DFT results

At the r2SCAN+rVV10 level, ZrCl4/GaAs(110), clean surface (molecular adsorption, coverage 0.74 nm⁻²) shows a shortest Zr-Ga bond length between adsorbate and surface of 3.22 Å, a shortest Zr-As bond length between adsorbate and surface of 2.98 Å, a shortest Cl-Ga bond length between adsorbate and surface of 2.45 Å and a largest Δd(Zr-Cl) on adsorption of 0.233 Å.